According to RPBE on rescaled r²SCAN geometries, cleavage along a (111) plane doped with Ta at Al sites in Al (Fm-3m) (Ta areal density 3.63 nm⁻², i.e. 1 per 4 in-plane primitive cells, uncharged cell, interlayer spacing 2.30 Å at the cut) (remark: not checked against measurements) has a change in rigid work of separation per Ta atom relative to the pure crystal of 0.66 eV, an ideal cleavage strength (rigid separation, estimated at the opening where the r2SCAN stress peaks) of 13.4 GPa and a relative change in peak traction compared with the pure crystal, estimated at the r2SCAN peak opening of 23.7 %.